Ga11GeSe6S6 (P3, no. 143), far configuration; GW (G0W0 from r2SCAN); calculated widest gap near the Fermi level: 1.202 eV; calculated gap between filled and empty levels: 1.202 eV
VCrMnGe (F-43m, no. 216), neutral Cr_V center, 32-atom simulation cell, with respect to the elemental phases; r2SCAN+rVV10 (remark: doubtful: it includes the strain energy of another functional's geometry); formation energy: 1.53 eV